Computed values

DD-PBE0 predicts that Pt substituting for Sc in wolframite-type ScTaO4 (P2/c) (1 in 4) has a theoretical widest gap near the Fermi level of 1.830 eV, a theoretical gap between filled and empty levels of 1.830 eV, a net spin moment of the cell of 1 μB and a largest spin moment on one atom of 0.587 μB.
HSE06 gives ordered Ga0.625Al0.375P (No. 8) a theoretical widest gap near the Fermi level of 2.261 eV and a theoretical gap between filled and empty levels of 2.261 eV.